[rev-vdW-DF2] (101)-oriented alpha-cristobalite SiO2 with 4.9 Q3 Si-OH surface sites per nm², band of the umbrella of CH3 bonded to N (6 modes per cell) at the reacting site after the step Zn-O-H* + Hf(NMe2)4 → Zn-O-Hf(NMe2)3* + HNMe2 (earlier: ZnMe2 binds at O-H and loses Me as CH4, then H2O replaces the grafted group's Me with OH, releasing CH4), computational cell 1.6 nm² in area (remark: such values missed their lab check in r2SCAN+rVV10; the product may have lower forms): ω_harm (intensity-weighted mean) = 1411 cm-1